amorphous SiO2 with 1.4 free OH per nm², recoil ejection of Si from the surface, kick along the outward normal to the Si atom, which has 4 Si-O bonds to the surface and lies 1.27 Å below the highest atom, 1.45 nm² cell at 0 K, one trajectory after a recoil of 23.43 eV
functional: r2SCAN molecular dynamics
remark: a learned potential made the glass
height gained by the silicon atom after 43.38 fs: 3.53 Å
height gained by the silicon atom after 55.38 fs: 4.00 Å
height gained by the silicon atom after 71.88 fs: 4.54 Å
height gained by the silicon atom after 88.38 fs: 5.01 Å